According to HSE, TaV3Co4Ge4 (Cc, #9) has a calculated band gap of 0.00 eV.
According to MS0, Nb3MoRu2 (P4/mmm, #123) ([001] axis strained uniaxially by -1.5%) has a calculated band gap of 0.00 eV.
According to r²SCAN, CaLa2Zn6 (P6/mmm, #191) ([0001] axis strained uniaxially by +1.5%) has a calculated band gap of 0.00 eV.
According to r²SCAN, Ta2V2Cr7FeMo4 (I-42m, #121) (remark: doubtful) has a calculated band gap of 0.00 eV.
At the SCAN0 level, Rb2CaMgSb2 (P-4m2, #115) ([001] axis strained uniaxially by +1%) shows a calculated band gap of 2.63 eV.
At the HSE12s level, MnPdP (P-62m, #189) (spin-parallel state) shows a calculated band gap of 0.00 eV.
According to HSE, Ga3In4As4Sb3 (R3m, #160) has a calculated band gap of 0.41 eV.
At the HSE level, CuHg2GaS4 (Aem2, #39) shows a calculated band gap of 0.82 eV.
According to HSE, CaC4O4 (I41/amd, #141) ([100] axis strained uniaxially by +1.6%) has a calculated band gap of 5.53 eV.
According to HSE, ordered Ga0.5Al0.5Sb (P-4m2, #115) (P-4m2 ordering, 22% unlike pairs) has a calculated band gap of 1.29 eV.
According to r²SCAN+SOC, Re3Ir (Pm-3m, #221) has a calculated band gap of 0.00 eV.
According to HSE, hexagonal Pd2Si (ε_biax = -1% in the (11-20) plane) has a calculated band gap of 0.00 eV. In the lab, unstrained Pd2Si (P-62m) shows a band gap of 0 eV (a metal, no gap).